DFT results

Calculations on MgCdZn2S4 in R3m, rhombohedral (-3.6% uniaxial deformation along [11-20], cell otherwise fixed) with PBEsol yield a frequency of the lowest Γ-point optical mode (negative values denote imaginary frequencies) of 37.11 cm⁻¹, a mean electronic dielectric constant ε∞ of 5.655 and a polarization-averaged long-wavelength refractive index of 2.378.

Calculations on KClF6 in R-3 (+1.5% uniaxial strain along [11-20]) with r²SCAN+D3(BJ) yield a frequency of the lowest Γ-point optical mode (negative values denote imaginary frequencies) of 69.33 cm⁻¹, a mean electronic dielectric constant ε∞ of 2.502 and a polarization-averaged long-wavelength refractive index of 1.582.

With r²SCAN, we obtain for β-Si3N4 in P63/m (+2.25% shear strain between [0001] and [11-20]) a frequency of the lowest Γ-point optical mode (negative values denote imaginary frequencies) of 185.1 cm⁻¹.

With HSE06+D3, we obtain for YClBr2 in C2/m, monoclinic (biaxially strained by +1.5% in the (001) plane) a frequency of the lowest Γ-point optical mode (negative values denote imaginary frequencies) of 38.51 cm⁻¹.

Calculations on LaTaO4 in Cmc21 (-3% biaxial strain in the (100) plane) with PBEsol yield a frequency of the lowest Γ-point optical mode (negative values denote imaginary frequencies) of 16.22 cm⁻¹.

Calculations on Lu2ScBiO6 in R3 with PBEsol yield a frequency of the lowest Γ-point optical mode (negative values denote imaginary frequencies) of 100.5 cm⁻¹, a mean electronic dielectric constant ε∞ of 5.264, a polarization-averaged long-wavelength refractive index of 2.294 and a Δn (ne − no) of -0.054.

Calculations on ScCo2Zr in Fm-3m with PBEsol yield a frequency of the lowest Γ-point optical mode (negative values denote imaginary frequencies) of 156.7 cm⁻¹.

Calculations on Cd5Hg2S6Se in Imm2, orthorhombic with HSE06 yield a frequency of the lowest Γ-point optical mode (negative values denote imaginary frequencies) of 23.93 cm⁻¹.

Calculations on TiIrCoAl in F-43m, cubic (16 GPa) with HSE06 yield a frequency of the lowest Γ-point optical mode (negative values denote imaginary frequencies) of 217.5 cm⁻¹.

With MACE-MPA-0 (machine-learned potential), we obtain for A15 V3Au (lattice fixed to that of V3Ga) a frequency of the lowest Γ-point optical mode (negative values denote imaginary frequencies) of 85.96 cm⁻¹.

With rev-vdW-DF2, we obtain for Al3BN4 in P-43m, cubic a frequency of the lowest Γ-point optical mode (negative values denote imaginary frequencies) of 334.4 cm⁻¹.

Calculations on cobalt monoboride (CoB) in Pnma, orthorhombic (biaxially strained by -3% in the (010) plane) with PBEsol yield a frequency of the lowest Γ-point optical mode (negative values denote imaginary frequencies) of 210.9 cm⁻¹.

With HSE06, we obtain for MnPbAl2 in I4/mmm a frequency of the lowest Γ-point optical mode (negative values denote imaginary frequencies) of 43.09 cm⁻¹.

Calculations on TiP2O6F2 in P-3m1, trigonal (biaxially strained by -0.75% in the (0001) plane) with r²SCAN+D3(BJ) yield a frequency of the lowest Γ-point optical mode (negative values denote imaginary frequencies) of -83.26 cm⁻¹.

Calculations on In2GaSbAs2 in I-4m2, tetragonal with PBEsol yield a frequency of the lowest Γ-point optical mode (negative values denote imaginary frequencies) of 38.55 cm⁻¹, an average κL at 300 K of 7.841 W m-1 K-1, a basal-plane (⊥ c) lattice thermal conductivity at T = 300 K of 8.787 W m-1 K-1, a κL along the c axis at 300 K of 5.950 W m-1 K-1 and a lattice thermal conductivity (κxx + κyy + κzz)/3 at 300 K with one isotope per element of 7.871 W m-1 K-1.

With PET-OMat-S (machine-learned potential), we obtain for Ba2Ag3In in Cm a frequency of the lowest Γ-point optical mode (negative values denote imaginary frequencies) of 43.38 cm⁻¹.

With r²SCAN, we obtain for In2Al2P3As in R3m, rhombohedral (+2% uniaxial deformation along [0001], cell otherwise fixed) a frequency of the lowest Γ-point optical mode (negative values denote imaginary frequencies) of 45.43 cm⁻¹.

With PBEsol, we obtain for GaBAs2 in R3m, rhombohedral (2.5 GPa) a frequency of the lowest Γ-point optical mode (negative values denote imaginary frequencies) of 78.73 cm⁻¹.

Calculations on ZnAl4P4S in R3m with HSE06 yield a frequency of the lowest Γ-point optical mode (negative values denote imaginary frequencies) of 63.94 cm⁻¹.

Calculations on montroydite (mercuric oxide) in Pnma, orthorhombic (biaxially strained by +2% in the (001) plane) with PBEsol+D3(BJ) (remark: doubtful: it relaxed to a cell whose proportions differ from the given one's by over 8%) yield a frequency of the lowest Γ-point optical mode (negative values denote imaginary frequencies) of 49.60 cm⁻¹.

With r²SCAN, we obtain for potassium niobate (KNbO3) in Amm2, orthorhombic (+2.4% (001) biaxial strain, out-of-plane dimension fixed) a frequency of the lowest Γ-point optical mode (negative values denote imaginary frequencies) of -218.4 cm⁻¹, a mean electronic dielectric constant ε∞ of 4.770 and a polarization-averaged long-wavelength refractive index of 2.184. In the lab, unstrained KNbO3 (Amm2) shows an electronic permittivity of 4.5 (single crystal, at 1060 nm, square of refractive index at 1.06 um) and a refractive index of 2.3.

With r²SCAN, we obtain for CuCd2GaSe4 in I-42m, tetragonal a frequency of the lowest Γ-point optical mode (negative values denote imaginary frequencies) of 50.46 cm⁻¹, an average κL at 300 K of 3.838 W m-1 K-1, a basal-plane (⊥ c) lattice thermal conductivity at T = 300 K of 3.855 W m-1 K-1, a κL along the c axis at 300 K of 3.805 W m-1 K-1 and a lattice thermal conductivity (κxx + κyy + κzz)/3 at 300 K with one isotope per element of 3.875 W m-1 K-1.

Calculations on Mg2Zn3S4Te in R3m, rhombohedral with PBEsol yield a frequency of the lowest Γ-point optical mode (negative values denote imaginary frequencies) of 23.96 cm⁻¹.

With PBEsol, we obtain for TiCu5 in Cmmm, orthorhombic a frequency of the lowest Γ-point optical mode (negative values denote imaginary frequencies) of 144.3 cm⁻¹.